Calculated properties

Li$_2$CdSiO$_4$ in Pmn2$_1$, no. 31, (120) surface, Li termination above CdO, O and LiO$_2$, from the bulk band edges
functional: r2SCAN
electron affinity: 2.56 eV

K$_2$NaFeO$_3$ in Cmme, no. 67, (001) surface, a half layer of Na termination above K, from the bulk band edges
functional: r2SCAN+U
electron affinity: -0.49 eV

LiPrO$_2$ in P2$_1$/c, no. 14, (001) surface, O termination above LiPrO, from the bulk band edges
functional: HSE06
remark: 4f levels left out
electron affinity: 1.10 eV

ordered Mg$_{0.75}$Hg$_{0.25}$Te in P-43m, no. 215, (110) surface, MgHgTe$_2$ termination above Mg$_2$Te$_2$, from the bulk band edges
functional: HSE06
electron affinity: 4.22 eV

V$_9$S$_8$ in P1, no. 1, (001) surface, V$_2$S$_2$ termination above S, from the bulk band edges
functional: r2SCAN
electron affinity: 3.85 eV

Ca$_3$Ga$_2$Si$_3$O$_{12}$ garnet, (110) surface, a half layer of O termination above Ga$_2$O$_2$, from the bulk band edges
functional: r2SCAN
electron affinity: 2.78 eV

ilmenite-type silver antimonate, (0001) surface, Ag termination above 3 O, from the bulk band edges
functional: HSE06
electron affinity: 4.53 eV

InAlO$_3$ in P6$_3$/mmc, no. 194, (10-12) surface, a half layer of O termination above AlO, from the bulk band edges
functional: r2SCAN
electron affinity: 5.09 eV

Cu$_2$Al$_2$SeS$_3$ in C2, no. 5, (001) surface, Cu termination above Se, from the bulk band edges
functional: HSE06
electron affinity: 3.14 eV

FeIn(AsO$_4$)$_2$ in I-4m2, no. 119, (110) surface, 2 O termination above FeAs, from the bulk band edges
functional: HSE06
electron affinity: 5.83 eV

BeSnAsP in Cc, (20-1) surface, ending in P over Sn, from the bulk band edges
functional: HSE06
electron affinity: 4.11 eV

MgRuO$_4$ in P2/c, no. 13, (110) surface, 4 O termination above Mg$_2$Ru$_2$, from the bulk band edges
functional: r2SCAN
electron affinity: 5.87 eV

kesterite Cu$_2$BeSnSe$_4$, (110) surface, Se termination above CuBe, from the bulk band edges
functional: r2SCAN
electron affinity: 5.09 eV

ZnAl$_{10}$O$_{16}$ in R3m, no. 160, (11-20) surface, a half layer of Al$_4$O$_8$ termination above ZnAl$_6$O$_8$, from the bulk band edges
functional: r2SCAN
electron affinity: 2.05 eV

K2CuF4 in Cmce, (001) surface, ending in F over K2CuF2, from the bulk band edges
functional: r2SCAN
electron affinity: 4.27 eV

CuSiF$_6$·4H$_2$O in P2$_1$/c, no. 14, (111) surface, F termination above 2 H, from the bulk band edges
functional: HSE06
electron affinity: 3.69 eV

Y2IrO6 in P21/c, (10-2) surface, ending in O over O and Y, from the bulk band edges
functional: HSE06
electron affinity: 5.50 eV

SnTa$_2$O$_6$ in C2/c, no. 15, (001) surface, O termination above O and O, from the bulk band edges
functional: r2SCAN
electron affinity: 4.20 eV

SrGe$_2$O$_5$ in C2/c, no. 15, (011) surface, O termination above O, O and SrO, from the bulk band edges
functional: r2SCAN
electron affinity: 3.17 eV

6H-perovskite Ba$_3$CaSb$_2$O$_9$, (100) surface, 2 O termination above O, from the bulk band edges
functional: r2SCAN
electron affinity: 2.19 eV

SrAl$_2$SiS$_6$ in C2/c, no. 15, (131) surface, S termination above Sr, from the bulk band edges
functional: HSE06
electron affinity: 3.56 eV

Ba$_2$PtO$_3$ in Immm, no. 71, (101) surface, Ba termination above O, from the bulk band edges
functional: HSE06
remark: The ionisation energy lies outside the usual range, so it may be wrong
electron affinity: 0.73 eV

calcite-type vanadium borate, (10-14) surface, O termination above VBO, from the bulk band edges
functional: HSE06
electron affinity: 4.02 eV

double perovskite bismuth nickel manganese oxide in P2$_1$/c, no. 14, (010) surface, O termination above O and Bi, from the bulk band edges
functional: r2SCAN+U
electron affinity: 4.60 eV